compound & space group & case & theory & calculated E$_{g}$ [eV] & lab value \\
\hline
RhPtAl$_{2}$ & Fm$\bar{3}$m & - & DFT (LDA) & 0.00 & - \\
MgV$_{2}$O$_{5}$ & Cmcm & uniaxial strain ∥ [001]: -1.2% & DFT-HSE06 & 3.51 & - \\
LuTaSe$_{4}$ & P2/c & [001]–[010] shear strain: +3.6% & WC & 0.52 & - \\
MgHg$_{2}$Zn$_{3}$Te$_{6}$ & P3m1 & biaxial ε$_{∥}$ = -3.6%, (10$\bar{1}$0) plane & DFT (LDA) & 0.31 & - \\
GeP$_{2}$O$_{6}$F$_{2}$ & P$\bar{3}$ & in the TiP$_{2}$O$_{6}$F$_{2}$ lattice & DFT-r2SCAN & 5.23 & - \\
Pt$_{3}$Ni$_{5}$Ge$_{3}$Si$_{5}$ & Cm & pressurized to 3 GPa & HISS & 0.00 & - \\
HfAu$_{5}$Zn$_{4}$ & P4/mmm & - & TM & 0.00 & - \\
KLaSn$_{2}$O$_{6}$ & P4/mmm & - & HSE06@PBE & 3.15 & - \\
Mo3Ir2NiSi3 & P3m1 & on the lattice of Mo3Co2NiSi3 & DFT (LDA) & 0.00 & - \\
BaCoSe2O8 & R-3 & spins 120° spiral & DFT-HSE06 & 3.96 & - \\
CdPb$_{3}$SSe$_{3}$ & Amm2 & Amm2 ordering & DFT-r2SCAN & 0.60 & - \\
In$_{4}$Al$_{2}$N$_{5}$Sb & P3m1 & - & r2SCAN+rVV10 & 0.00 & - \\
C$_{2}$N$_{2}$O$_{6}$S$_{2}$ & C2/c & - & HSE06+D3(BJ) & 5.38 & - \\
CS$_{2}$ (carbon disulfide) & P4$_{2}$/mnm & - & M06-SX & 4.19 & - \\
stannite-type Cu$_{2}$ZnSiTe$_{4}$ & - & biaxial ε$_{∥}$ = -1.5%, (110) plane & GW (G0W0@r2SCAN) & 0.80 & unstrained Cu2ZnSiTe4 (stannite, I-42m): band gap 1.47 eV (300 K, direct) \\
FeSbO$_{4}$ (iron antimonate) & I4$_{1}$/a & pressurized to 6 GPa & PBEsol+DMFT & 2.58 & - \\
YCo$_{2}$NiGa$_{4}$ & R$\bar{3}$m & - & DFT-r2SCAN & 0.00 & - \\
C$_{5}$FeO$_{5}$ & C2/c & - & LDA+U & 3.35 & - \\
Mn$_{3}$Co$_{2}$IrSi$_{6}$ & C2/m & - & HSE12s & 0.00 & - \\
Au$_{5}$Zn$_{3}$ & P4/mmm & pressurized to 10 GPa & HISS & 0.00 & - \\
Sn$_{2}$CdO$_{3}$ & Pmn2$_{1}$ & in the Sn$_{2}$MgO$_{3}$ lattice & r2SCAN+D3(BJ) & 0.80 & - \\
ZrVN$_{2}$ & P3m1 & biaxial ε$_{∥}$ = +2%, (0001) plane & rSCAN & 0.00 & - \\
U$_{2}$W & I4/mmm & - & DFT-HSE06 & 0.00 & - \\
Fe$_{6}$CoPtNi$_{4}$ & Amm2 & - & GAM & 0.00 & - \\